{"compound": "H-terminated diamond(110)", "system": "neutral As atom on C's site, 1.07 nm² cell", "method": "r2SCAN+rVV10", "remark": "a carrier lies partly on the slab's underside", "Bader charge of the As atom (in the top atomic layer, without that site's H) [e]": 0.88}
{"compound": "TaN", "space_group": "P-62m", "system": "nickel atom occupying a tantalum lattice site, the lowest of the inequivalent sites", "method": "optB86b-vdW on r2SCAN geometries", "remark": "not checked against measurements; may not be converged with the cell's size", "defect formation energy of dissolved Ni, chemical potentials fixed by bulk Ni and bulk Ta [eV]": 3.46}
{"compound": "ZrSi", "space_group": "Cmcm", "system": "added Zr atom, having taken the site of one Si, which it pushed off", "method": "RPBE + dilute-defect thermodynamics", "remark": "not checked against measurements; may not be converged with the cell's size", "low-temperature effective formation energy at exact stoichiometry [eV]": 7.71}
{"compound": "amorphous Ga-Zn oxide (Ga:Zn = 1:2)", "system": "O atom (neighbours Zn at 1.89 Å (which has 2 O), Zn at 1.92 Å (4 O), Zn at 1.95 Å (4 O); 2.8 Å from the defect) at an O vacancy (charge 0; the missing O was bonded to 4 Zn; nearest metals Zn at 1.4 Å, Zn at 1.4 Å, Zn at 1.7 Å, Zn at 3.1 Å and Zn at 3.4 Å)", "method": "r2SCAN ΔSCF", "remark": "not checked against measurements; a learned potential made the glass", "O 1s chemical shift in binding energy, referenced to the average of all O sites in the defect-free film [eV]": -0.91}
{"compound": "ZnO(10-10) (wurtzite), fluorinated, 11.9 F per square nanometre", "system": "Cl atom (bonded to Hf; Cl-Hf 2.41 Å) of intact adsorbed HfCl4, coverage 0.75 per nm²", "method": "HSE06 ΔSCF on r2SCAN+rVV10 geometries", "remark": "its lab check passed, but had no case like this; the surface is metastable, as it has a lower form; at best metastable, as a reacted form is lower; a bond of the surface opens", "EB(Cl 2p3/2) (adsorbate-free surface E_vac = 0, calibrated to one experimental line) [eV]": 205.77}
{"compound": "hydrogen loss from adsorbed NH3 (NH3* → NH2* + H*) on the Rh(111) slab carrying 1.9 preadsorbed C5H4Me groups per nm²", "system": "1.57 nm² cell", "method": "r2SCAN+rVV10//rev-vdW-DF2", "remark": "the same calculation in rev-vdW-DF2 missed its lab check on clean surfaces' barriers; the slab's lower magnetic state isn't used; the clean surface's cell may differ in width", "change in transition-state energy from the clean surface, with both energies relative to the gas [eV]": 0.25}
{"compound": "beta-Ga2O3", "space_group": "C2/m", "system": "Fe on Ga's site next to Li on Ga's site, charge +1, spin 3, on the Ga site with 4 O at a mean 1.84 Å and the Ga site with 6 O at a mean 2.00 Å, about C1 symmetry, nucleus: O with 2 Ga at 1.89 to 2.01 Å and 1 Li at 1.92 Å, 3.54 Å from the atom with the most spin", "method": "HSE06", "¹⁷O A-tensor eigenvalue of smallest magnitude [MHz]": 10.2, "¹⁷O A-tensor eigenvalue of intermediate magnitude [MHz]": 10.6, "¹⁷O A-tensor eigenvalue of largest magnitude [MHz]": -51.8, "core-polarisation term of the isotropic ¹⁷O HFCC [MHz]": 17.7}
{"compound": "Ge3≡Ge• dangling bond near the Al2O3/Ge(001) interface", "system": "0.7 Å into the Ge from interface 1, the upper (001) face of Ge against Al2O3, total charge 0, reaction: Ge-H + H2O → Ge-OH + H2", "method": "r2SCAN+rVV10", "remark": "one path at one site in one model; an end point may not be fully relaxed; the path dips below its start; not checked against measurements", "energy of the initial state with respect to a lone neutral passivated site and a free H2O molecule [eV]": 0.02}
{"compound": "α-quartz GeO2", "space_group": "P3121", "system": "defect pair of hydrogen in an interstitial position and hydrogen in an interstitial position, charge +1, spin 1/2, about C1 symmetry, nucleus: O with 2 Ge at 1.73 to 1.74 Å, 1.74 Å from the atom with the most spin", "method": "PBEsol on HSE06 geometries", "remark": "this charge is never the stable one", "¹⁷O Fermi contact term [MHz]": -115, "anisotropic ¹⁷O hyperfine coupling constant b (A∥ = a + 2b) [MHz]": -6.93, "¹⁷O quadrupole coupling constant [MHz]": -8.21, "Voronoi spin population of the atom [electrons]": 0.052}
{"compound": "amorphous In-Ga-Zn-O (In:Ga:Zn = 1:1:4)", "system": "H on metal at an O vacancy holding one H (charge -1; with two electrons trapped on metals)", "method": "LAK on r2SCAN geometries", "remark": "such values missed their lab check, which had only other elements; a learned potential made the glass; most sites may ionize in a larger cell; some sites include a lasting rearrangement of the glass; most sites are probably less stable than at charge +1", "²H nuclear quadrupole coupling constant C_Q (mean absolute value, 22 sites) [MHz]": 0.062, "lower end of the range of ²H C_Q magnitudes at 22 sites [MHz]": 0.033, "highest absolute value of C_Q(²H) across 22 sites [MHz]": 0.085, "standard deviation (1σ) of the magnitude of the ²H quadrupolar coupling constant C_Q over 22 sites [MHz]": 0.015, "mean ²H abs(C_Q), 5 sites bonded to 1 Ga and 1 Zn [MHz]": 0.067, "mean ²H abs(C_Q), 3 sites bonded to 1 In and 1 Zn [MHz]": 0.054}
{"compound": "(Mg, Hf)-codoped w-GaN with Mg on 16.7% and Hf on 16.7% of cation sites", "system": "(0001) film at +2% biaxial strain, one quasi-random Ga32Mg8Hf8N48 cell, uniform polarization reversal through the layered hexagonal structure", "method": "LDA", "remark": "not checked against measurements", "polarization switching barrier [meV per formula unit]": 237.2, "end-point energy difference of the switching path (final minus initial) at fixed dopant arrangement [meV per formula unit]": -1.2, "c-axis spontaneous polarization, half the polarization change on switching [μC cm⁻²]": 112.1}
{"compound": "the aqueous cleavage of the Si-C bond of Si(OH)3-CH2Si(OH)3 (a cluster model of SiC or SiCO) by water", "system": "3 further explicit waters, in pure water, associative path", "method": "LC-ωPBE-D3(BJ)/SMD//B3LYP-D4", "remark": "this method missed its lab check", "Gibbs free energy of the reactant complex relative to the separated reactants at 25 °C [kJ mol⁻¹]": 10.2, "free energy of the adduct intermediate relative to the isolated reactants at 25 °C [kJ mol⁻¹]": 102.0, "Gibbs energy at 25 °C of the second activated complex (Si–C bond scission and 3 hydrogen transfers) taking the separated reactants as zero [kJ mol⁻¹]": 181.0, "Gibbs free energy of the product complex relative to the separated reactants at 25 °C [kJ mol⁻¹]": -66.2}
{"compound": "(101) surface of α-cristobalite SiO2 with 4.9 Q³ silanols per nm²", "system": "reaction O-Zr(C5H5)(NMe2)2* + H2 → O-ZrH(C5H5)(NMe2)* + HNMe2 (co-reactant's ligand exchange; following O-H* + ZrCp(NMe2)3 → O-Zr(C5H5)(NMe2)2* + HNMe2; the grafted Zr is bonded to one O of the surface), 1.63 nm² cell", "method": "r2SCAN+rVV10", "remark": "not checked against measurements; other bonds change too", "net energy change from isolated reactants to isolated products [eV]": -0.33, "energy of reaction with all products still adsorbed, relative to the isolated reactants [eV]": -0.07}
{"compound": "diamond (C)", "system": "substitutional yttrium, charge +2, spin 3/2, about C3v symmetry, nucleus: C with 4 C at 1.52 to 1.54 Å, 3.57 Å from the atom with the most spin, mean of 6 alike", "method": "r2SCAN on HSE06 geometries", "remark": "the ground state is unsure", "Voronoi spin population of the atom [electrons]": 0.018}
{"compound": "Nb6 cluster adsorbed on monolayer WS2", "system": "lowest form found, unreacted with the surface", "method": "PBEsol", "remark": "the same calculation in r2SCAN+rVV10 missed its lab check; the intact adatom is only metastable", "cluster binding energy per atom vs. separated adatoms on the surface (positive = bound) [eV]": 2.76, "E_detach (one atom to an isolated adatom) [eV]": 3.77}
{"compound": "W on Hf's site near the interface of amorphous HfO2 on monolayer WS2", "system": "2.2 Å into the amorphous HfO2 from interface 1, at a site bonded to 7 O", "method": "r2SCAN+rVV10", "remark": "one site in one model; not converged with the cell's size; its depth differs with its charge; the same calculation in HSE06 missed its lab check", "ε(+2/+1) − E_VBM (monolayer WS2) [eV]": 1.57}
{"compound": "InAlP2", "space_group": "P-4m2", "system": "Ca on In's site", "method": "r²SCAN", "dNN(Ca–P) at q = 0 [Å]": 2.73, "Ca displacement from the ideal lattice site, charge state 0 [Å]": 0.16, "dNN(Ca–P) at q = -1 [Å]": 2.71, "Ca displacement from the ideal lattice site, charge state -1 [Å]": 0.01}
{"compound": "hydrogen interstitial close to the amorphous Al2O3/amorphous SiO2 interface", "system": "3.0 Å into the amorphous Al2O3 from interface 1, bonded to 1 O at charge +1, bonded to 2 Al at charge -1", "method": "HISS", "remark": "one site in one model; a metastable level in HSE06; includes a wider rearrangement of the stack; the H stays a proton, with its electrons on the stack's own atoms; the same calculation in HSE06 missed its lab check", "Fermi level above the amorphous Al2O3 VBM at which charge states 0 and -1 have equal formation energy [eV]": 3.54}
{"compound": "gas-phase protolysis Ni(CH2CHCH2)Cp + (CH3)3CNH2 → Ni((CH3)3CNH)Cp + CH3CHCH2", "method": "transition-state theory with Eckart tunneling on r2SCAN-D4//ωB97X-D3(BJ)", "remark": "the same calculation in ωB97M-V missed its lab check on rates; needs a change of spin, so may be far slower", "log10 of the HPL rate coefficient (cm³ molecule⁻¹ s⁻¹) on the triplet PES at 100 °C": -28.4, "log10 of the HPL rate coefficient (cm³ molecule⁻¹ s⁻¹) on the triplet PES at 200 °C": -25.6, "log10 of the HPL rate coefficient (cm³ molecule⁻¹ s⁻¹) on the triplet PES at 300 °C": -23.7, "log10 of the HPL rate coefficient (cm³ molecule⁻¹ s⁻¹) on the triplet PES at 400 °C": -22.3}
{"compound": "Cu substituting for Si at the Σ5 (210)[001] symmetric tilt grain boundary in fluorite NiSi2", "system": "most stable site, one solute atom per 1.30 nm²", "method": "r²SCAN", "solute-to-nearest-Si distance for the Cu solute [Å]": 2.40, "solute-to-nearest-Ni distance for the Cu solute [Å]": 2.46, "Bader charge on the Cu solute atom [e]": 0.02, "Voronoi cell volume of the Cu solute [Å³]": 13.9}
{"compound": "amorphous In-Ga-Zn-O (In:Ga:Zn = 1:3:2)", "system": "O atom (bonded to 2 Ga and 1 Zn at 1.84 to 2.01 Å), defect-free, quenched sample 6", "method": "LAK on r2SCAN geometries", "remark": "such values missed their lab check; a learned potential made the glass", "¹⁷O C_Q [MHz]": 5.11}
{"compound": "clean (010) face of orthorhombic NiSi (Pnma, shortest axis b)", "system": "surface Ni atom (bonded to 4 Si, and to C and Al of the adsorbate; 0.3 Å above the adsorbate-free surface's top heavy atom) beside intact adsorbed AlMe2(OiPr), coverage 0.44 per nm²", "method": "PBEsol ΔSCF on r2SCAN+rVV10 geometries", "remark": "its lab check passed, but had no case like this; the thin slab distorts; the surface is metastable, as it has a lower form; at best metastable, as a reacted form is lower", "Ni 2p3/2 binding energy shift relative to the substrate peak [eV]": -0.79}
{"compound": "hydroxyl-covered monoclinic HfO2(001) with a bridging OH density of 7.6 × 10¹⁴ cm⁻²", "system": "surface O atom (bonded to H and 2 Hf; donating an H bond to O; 0.3 Å below the adsorbate-free surface's top heavy atom) beside the adsorbed product of the step O-H* + O-HfCl3* → (O)2HfCl2* + HCl (earlier: HfCl4 binds at O-H and loses Cl as HCl), coverage 0.95 per nm²", "method": "HSE06 ΔSCF on r2SCAN+rVV10 geometries", "remark": "its lab check passed, but had no case like this; the product may have lower forms", "EB(O 1s) (adsorbate-free surface E_vac = 0, calibrated to one experimental line) [eV]": 536.23, "O 1s binding energy shift relative to the substrate peak [eV]": 0.92}
{"compound": "intermediate of the gas-phase ligand exchange Co(acac)2 + AlH(CH3)2 → CoH(acac) + Al(acac)(CH3)2", "system": "quartet, with both the old and the new bonds; acac: acetylacetonate", "method": "ωB97X-D3(BJ)", "Al–O distance (bond formed in the reaction) [Å]": 1.85, "Mayer bond order for the aluminum–oxygen bond established in the course of the reaction": 0.58}